We ran LDA+SOC on Cd4FeOSe4 (I-4) and found that its density of electronic states g(E) within roughly 0.2 eV on either side of the Fermi level is 0.482 states/eV per atom, its maximum local spin moment is 3.202 μ_B and its magnitude of the largest atomic orbital magnetic moment is 0.146 μ_B.

We ran r2SCAN meta-GGA on the (11-20) surface of TiIrPt (P63/mmc) (8.7 Å film) and found that its density of electronic states g(E) within roughly 0.2 eV on either side of the Fermi level is 0.618 states/eV per atom.

When a (100) surface slab of Mo2Ta3W (ca. 9 Å thick, in the ordered crystal's own setting) is calculated with r2SCAN meta-GGA, the density of electronic states g(E) within roughly 0.2 eV on either side of the Fermi level is 0.803 states/eV per atom.

When the Nb4Ti4Zn(100) surface (No. 139) (slab thickness = 14.0 Å) is calculated with HSE06 hybrid DFT, the density of electronic states g(E) within roughly 0.2 eV on either side of the Fermi level is 0.917 states/eV per atom.

We ran HSE06 hybrid DFT on the Ge4MoW(010) surface (No. 65) (slab thickness = 4.1 Å) and found that its density of electronic states g(E) within roughly 0.2 eV on either side of the Fermi level is 0.720 states/eV per atom.

When the PPd2(010) surface (No. 36) (slab thickness = 8.3 Å) is calculated with rev-vdW-DF2 (remark: doubtful), the density of electronic states g(E) within roughly 0.2 eV on either side of the Fermi level is 0.419 states/eV per atom.

When the (11-20) surface of Au2In2SnBi (R3m) (4.6 Å film) is calculated with DFT (PBEsol), the density of electronic states g(E) within roughly 0.2 eV on either side of the Fermi level is 0.471 states/eV per atom.

We ran r2SCAN meta-GGA on the GaIn4Te5(100) surface (No. 71) (slab thickness = 8.6 Å) and found that its density of electronic states g(E) within roughly 0.2 eV on either side of the Fermi level is 0.351 states/eV per atom.

We ran HSE06 hybrid DFT on the AlRu5Ti4(101) surface (No. 123) (slab thickness = 6.0 Å) and found that its density of electronic states g(E) within roughly 0.2 eV on either side of the Fermi level is 0.315 states/eV per atom.

We ran r2SCAN+SOC on the half-Heusler MgPdSb(110) surface (No. 216) (slab thickness = 6.6 Å) and found that its density of electronic states g(E) within roughly 0.2 eV on either side of the Fermi level is 0.641 states/eV per atom.

We ran r2SCAN meta-GGA on the AgPd2Zn6(10-10) surface (No. 189) (slab thickness = 19.2 Å) and found that its density of electronic states g(E) within roughly 0.2 eV on either side of the Fermi level is 0.308 states/eV per atom.

We ran DFT (PBEsol) on the (100) surface of MnNi3 (I4/mmm) (7.0 Å film) (remark: not the ground state) and found that its density of electronic states g(E) within roughly 0.2 eV on either side of the Fermi level is 1.331 states/eV per atom, its degree of spin polarisation around E_F is -34.57 % and its maximum local spin moment is 3.611 μ_B.

When the RuTaV2(110) surface (No. 216) (slab thickness = 6.5 Å) is calculated with HSE06 hybrid DFT, the density of electronic states g(E) within roughly 0.2 eV on either side of the Fermi level is 0.631 states/eV per atom.

We ran DFT (PBEsol) on Al4CoCu2 (No. 166) and found that its density of electronic states g(E) within roughly 0.2 eV on either side of the Fermi level is 0.459 states/eV per atom, its degree of spin polarisation around E_F is -12.01 %, its Hill shear modulus is 61.20 GPa, its Hill-averaged Young's modulus is 157.7 GPa, its elastic stiffness c11 is 189.7 GPa and its elastic stiffness c12 is 90.66 GPa.

We ran HSE06 hybrid DFT on a (110) surface slab of MoNbTaW (t ≈ 9 Å, outermost Mo atoms replaced with Co) and found that its density of electronic states g(E) within roughly 0.2 eV on either side of the Fermi level is 0.689 states/eV per atom.

When the (100) surface of TiNb3C2N2 (I4/mmm) (8.8 Å film) is calculated with HSE06 hybrid DFT, the density of electronic states g(E) within roughly 0.2 eV on either side of the Fermi level is 0.394 states/eV per atom.

We ran HSE06 hybrid DFT on Hf2Si2Ta (No. 127) and found that its density of electronic states g(E) within roughly 0.2 eV on either side of the Fermi level is 0.271 states/eV per atom.

We ran DFT (PBEsol) on the Au2BaGaSi(100) surface (No. 129) (slab thickness = 6.8 Å) and found that its density of electronic states g(E) within roughly 0.2 eV on either side of the Fermi level is 0.630 states/eV per atom.

We ran DFT (PBEsol) on TiPd (P21/m) and found that its density of electronic states g(E) within roughly 0.2 eV on either side of the Fermi level is 1.077 states/eV per atom and its mean Fermi speed is 2.956 10⁵ m/s.

When Cr7V (No. 139) is calculated with DFT-LDA, the density of electronic states g(E) within roughly 0.2 eV on either side of the Fermi level is 0.621 states/eV per atom.

We ran DFT (PBEsol) on the (001) surface of Ca4Mg (I4/m) (10.0 Å film) and found that its density of electronic states g(E) within roughly 0.2 eV on either side of the Fermi level is 1.254 states/eV per atom.

We ran vdW-DF-cx on the C2TaZr(100) surface (No. 129) (slab thickness = 6.4 Å) (remark: doubtful) and found that its density of electronic states g(E) within roughly 0.2 eV on either side of the Fermi level is 0.511 states/eV per atom.

When the AlNiRu(001) surface (No. 63) (slab thickness = 3.8 Å) is calculated with DFT (PBEsol), the density of electronic states g(E) within roughly 0.2 eV on either side of the Fermi level is 1.159 states/eV per atom, the degree of spin polarisation around E_F is 20.99 % and the maximum local spin moment is 0.746 μ_B.

We ran MS-B86bl on the Ga3MgPt(100) surface (No. 107) (slab thickness = 7.6 Å) (remark: doubtful) and found that its density of electronic states g(E) within roughly 0.2 eV on either side of the Fermi level is 0.362 states/eV per atom.